DFT results

Crystal	Symmetry	Method	Remark	Mixing enthalpy with respect to P-6m2 Fe2GeSi and P-6m2 Fe2SnSi [meV per atom]
SnFe6Ge2Si3	P3m1	WC	doubtful: it includes the strain energy of another functional's geometry	3.147